First-principles data

C-type O$_{3}$Y$_{2}$, pair made of a N-on-O substitution and H at an interstitial site, charge -1, spin 1/2, about C1 symmetry, nucleus: Y with 6 O at 2.24 to 2.39 Å, 3.75 Å from the atom with the most spin; DD-PBE0 on HSE06 geometries (remark: hardly checked against measurements for such a metal; this charge is never the stable one; the orbital term is left out, and may be large; the isotropic part lacks core polarization); isotropic hyperfine constant a of yttrium-89 -27.3 MHz; anisotropic ⁸⁹Y hyperfine parameter b (A∥ = a + 2b) -3.05 MHz
ZrSiO4 (space group I41/amd), Bi on Si's site, with the pure elements as reservoirs; HSE06 (remark: not checked against measurements); formation energy for E$_{F}$ in the middle of the band gap 9.61 eV; preferred defect charge q with the electron chemical potential at mid-gap -1 e; formation energy E$_{f}$ of the defect with charge +1 for a Fermi level at the top of the valence band 7.37 eV; formation energy E$_{f}$ of the defect with charge 0 for a Fermi level at the top of the valence band 9.97 eV; formation energy E$_{f}$ of the defect with charge -1 for a Fermi level at the top of the valence band 12.84 eV
the reaction SiH3N(CH3)2* → N(CH3)2* + SiH3* on Ni/Si-terminated NiSi(111) precovered with 1.3 iPr-amd per nm², 1.54 nm² cell, iPr-amd: N,N'-diisopropylacetamidinate; optB88-vdW//rev-vdW-DF2 (remark: the same calculation in rev-vdW-DF2 missed its lab check on clean surfaces' barriers; an adsorbed state may be short-lived; only an estimate, as no saddle converged); activation barrier relative to the adsorbed reactant 0.23 eV
aqueous hydrolysis of the Si–N bond in the silicon nitride cluster model SiF$_{3}$–N(SiH$_{3}$)$_{2}$, assisted by acetic acid, explicit solvation by 3 further H2O, 1 mol dm⁻³ etchant, by an associative mechanism; LC-ωPBE-D3(BJ)/SMD//B3LYP-D4 (remark: this method missed its lab check); ΔG of the reactant complex vs. separated reactants (25 °C) 30.2 kJ/mol; G(TS1) − G(separated reactants) for Si–O formation at 25 °C 39.0 kJ/mol; Gibbs free energy at 25 °C of adduct intermediate Int1 referenced to the infinitely separated reactants 2.2 kJ/mol; free energy of intermediate 2 (an adduct) with respect to the isolated reactants at 25 °C 2.7 kJ/mol; relative Gibbs energy of the third transition state (hydrogen transfer, 25 °C, separated reactants = 0) 18.4 kJ/mol; Int3 adduct free energy vs. free reactants (25 °C) 4.4 kJ/mol
gaseous Si2H3, name: disilenyl radical; binary-encounter-Bethe (BEB) theory on G0W0 levels//ωB97X-D3(BJ) (remark: not checked against measurements); position of the maximum in the electron ionisation cross-section 50 eV
one F atom on free-standing graphene with one N_4V_2 centre (a divacancy whose 4 rim atoms are N), translocation transition state; r2SCAN+rVV10; net spin moment 1 μB
La-substituted polar orthorhombic HfO$_{2}$ with La on 12.5% of cation sites and 3.12% of the O sites vacant to compensate it, coherent with the (001) plane of the polar phase at -2% biaxial strain, in its own most stable orientation, one SQS supercell (Hf$_{28}$La$_{4}$O$_{62}$); r²SCAN (remark: not checked against measurements; the polar phase is strongly distorted); energy above the polar Pca2_1 film -21.1 meV per formula unit
a-Ga$_{2}$O$_{3}$, O atom (bonded to 3 Ga; 3.24 Å from the defect) at an O vacancy (charge +2; the missing O was bonded to 3 Ga; nearest metals Ga at 2.4 Å, Ga at 2.7 Å, Ga at 2.8 Å, Ga at 3.0 Å and Ga at 3.0 Å); LAK on r2SCAN geometries (remark: such values missed their lab check; a learned potential made the glass); ¹⁷O C_Q 6.15 MHz
gas-phase ligand-exchange reaction PtH(CH$_{3}$)(CO)$_{2}$ + AlH$_{3}$ → PtH$_{2}$(CO)$_{2}$ + AlH$_{2}$(CH$_{3}$); PW6B95-D3(BJ)//ωB97X-D3(BJ) (remark: not checked against measurements); molar reaction enthalpy Δ$_{r}$H at T = 298 K -52.3 kJ/mol
melt-quenched amorphous InGaZnO$_{4}$ (quench rate 3 K/ps), O atom (bonded to 1 In, 1 Ga and 2 Zn; 3.75 Å from the defect) at interstitial H (charge -1; as H on metal; nearest metals In at 1.8 Å, Zn at 2.5 Å, Ga at 2.9 Å, In at 3.1 Å and Ga at 3.1 Å); LAK on r2SCAN geometries (remark: such values missed their lab check; a learned potential made the glass; usually not the lowest form at this charge; includes a lasting rearrangement of the glass; the sign means little, as η is near 1); ¹⁷O C_Q -3.04 MHz
O3≡Si• dangling bond near the SiO$_{2}$/Si$_{0.75}$Ge$_{0.25}$(110) interface, with the Si$_{0.75}$Ge$_{0.25}$ pseudomorphically strained to Si, 4.3 Å into the amorphous SiO2 from interface 2, total charge 0, reaction: Si-H → bare Si + H on a nearby anion; HSE06 (remark: one path at one site in one model; this method missed its lab check); forward activation energy 3.77 eV
CH$_{3}$ on EtCp-precovered Mo(110) (2.3 EtCp/nm²), surface cell area 1.75 nm²; rev-vdW-DF2 (remark: this method missed its lab check on clean surfaces); surface binding energy of the adsorbate, E$_{b}$ (negative if bound) -2.51 eV
atomic S on the Si-terminated MnP-type RhSi(011) surface, b<a<c axes, S at 1.3 atoms per nm², energetically preferred site; rev-vdW-DF2; maximum host-atom displacement Δr$_{max}$ 0.30 Å; host-lattice distortion energy E$_{dist}$ 0.30 eV
reaction Rh(EtCp)(cod)* → Rh(EtCp)* + cod* on Rh(111) precovered with 5.7 CO per nm², 1.57 nm² cell, cod: 1,5-cyclooctadiene; rev-vdW-DF2 (remark: this method missed its lab check on clean surfaces' barriers; the barrier may be too high, as the path starts above the reactants' lowest state; DFT didn't follow the whole path); activation barrier relative to the adsorbed reactant 2.03 eV
Al$_{3}$Ir (space group P6$_{3}$/mmc, hexagonal), cleavage along the (10$\bar{1}$0) plane, Na$_{3}$As-type lattice, cleavage through an atomic plane with its atoms partitioned between the two sides, both faces ending in Al; RPBE on rescaled r2SCAN geometries (remark: not checked against measurements); relaxed work of separation W$_{sep}$ in the 1×1 surface cell (both surfaces combined) 2.13 J/m²
one Ar atom on free-standing monolayer h-BN with a triangular 16-atom hole (ten B and six N) whose 12 rim atoms are replaced by O, relaxed defect with distinct sides, one designated upper; HSE06-D3(BJ) on r2SCAN+rVV10 geometries (remark: r2SCAN+rVV10 missed its lab check on the few such cases measured); E$_{ads}$,phys (upper side, < 0 if bound) -0.064 eV
NW$_{2}$ (space group I4$_{1}$/amd, tetragonal), isolated [100] nanowire with a diameter of 0.46 nm, made, modeled as a periodic W$_{4}$N$_{2}$ cell of 6 atoms; RPBE on rescaled r2SCAN geometries (remark: this method missed its lab check on elements' work functions; run without spin, though it may be magnetic); Φ 3.44 eV
β-Si$_{3}$N$_{4}$(0001) slab with 6.0 NH$_{2}$ and 6.0 NH surface sites per nm², reaction N-H* + AlHMe2 → N-AlMe2* + H2 (first ligand exchange), 1.50 nm² supercell; HSE06-D3(BJ)//r2SCAN+rVV10 (remark: not checked against measurements); energy change on reactant adsorption (adsorbed minus separated) -1.71 eV; energy of reaction ΔE$_{r}$ (reactants and products both separated) -1.13 eV; reaction energy ΔE at the best site sampled, with reactants and products at infinite separation -1.56 eV; energy change on going from infinitely separated reactants to surface-bound products, before any desorb -1.22 eV; energy change on desorption of the product molecule (adsorbed → gas) 0.09 eV
Ru(cyclo[CH2CHCHCHCHCH]) adsorbed on Al/Ru-terminated RuAl(110); RPBE//rev-vdW-DF2 (remark: the same calculation in rev-vdW-DF2 missed its lab check; an adsorbate's ring lies on the surface, and has nearly left its metal); formation energy relative to Ru(s), CH$_{4}$(g) and H$_{2}$(g) 7.81 eV
germanium (100)-(2×1) surface with one OH group and one hydrogen atom per dimer and the groups lined up on one side of the row, band of the Ge-O stretch of O bonded to Ge and Mo (mixed with the Mo-O stretch of O bonded to Ge and Mo; one mode per cell) at the reacting site after the step O-H* + MoO2Cl2 → O-MoO2Cl* + HCl, cell area 1.3 nm²; PBEsol (remark: the product may have lower forms); bond length averaged over the stretching bonds 1.839 Å
amorphous Ga-Zn oxide (Ga:Zn = 2:1), Ga atom (bonded to 4 O; 2.54 Å from the defect) at an O vacancy (charge +2; the missing O was bonded to 2 Ga and 1 Zn; nearest metals Ga at 2.1 Å, Zn at 2.1 Å, Ga at 2.5 Å, Zn at 2.8 Å and Ga at 3.1 Å); r²SCAN (remark: not checked against measurements; a learned potential made the glass; includes a lasting rearrangement of the glass; without the cell's charged background, about 0.2 eV higher per unit of positive charge; with the core hole its sign may differ); initial-state Ga 1s core-level binding energy shift relative to the Ga average in the defect-free film 0.15 eV; initial-state contribution to the Ga 1s binding energy shift, referenced to the same atom with no defect present -0.19 eV
a Si vacancy near the interface of nitrided SiO2 on the polar faces of 4H-SiC, 5.8 Å into the 4H-SiC from interface 1, the Si face, (0001), of 4H-SiC against nitrided SiO2, at a site bonded to 4 C; HSE06 (remark: one site in one model; one charge is only metastable; this method missed its lab check); trap energy E$_{T}$ − E$_{V}$ for the -2/-3 transition, with E$_{V}$ of 4H-SiC 3.45 eV; thermodynamic charge-transition level ε(-2/-3) below the conduction-band minimum of 4H-SiC -0.32 eV; Fermi level above the amorphous SiO$_{2}$ VBM at which charge states -2 and -3 have equal formation energy 5.95 eV; (-2/-3) charge transition level below the CBM of amorphous SiO$_{2}$ 1.53 eV
the gas-phase reaction Ru(cyclo[CHCHCHCHN])(EtCp) + Si(OH)3(Si(OH)3) → Ru(cyclo[CHCHCHCHN])(Si(OH)3) + Si(OH)3(cyclo[C(CH2CH3)CHCHCHCH]), second reactant: a molecular model of an oxygen vacancy, which is an Si-Si bond; surface modeled: silica; ωB97X-D3(BJ) (remark: the new group bends back onto the metal, which a surface may not allow); new Si–C bond length in the second product 1.89 Å; second-product Mayer bond order for the newly created Si–C bond 0.88; Hirshfeld (stockholder) charge on the second product's Si atom 0.51 e
α-cristobalite SiO2(101) with 4.9 F per nm², ligand transfer F* + B(CH3)3 → CH3* + BF(CH3)2, which hands CH3 to a top Si atom (originally bonded to 3 O and 1 F), 1.63 nm² cell; RPBE//r2SCAN+rVV10 (remark: not checked against measurements); energy of adsorption before the reaction step (negative if bound) 0.24 eV; reaction energy at infinite separation of both reactants and products -0.22 eV; E(adsorbed products) − E(separated reactants) -0.07 eV; energy of the desorbed gaseous product relative to its adsorbed state -0.15 eV